Simulation summary

| Compound | Symmetry | Theory | DOS at the Fermi level [per eV per atom] |
|---|---|---|---|
| Ti2GaN | R3m | DFT-r2SCAN | 0.43 |
| NbAu8Al2 | C2/m | DFT-r2SCAN | 0.40 |